DFT results

Formula  Symmetry  Functional  Cell volume per atom [Å3/atom]
Mg₄AuCu₃ intermetallic  P4/mmm  PBEsol  15.6
Sr₂CaZn₃ intermetallic  P4/mmm  revTPSS  25.8
Hg₂Mg₂TeSe₃  Fmm2  PBEsol  29.0
Sc₃AlO (scandium aluminum oxide)  Pm3̄m  LAK  17.2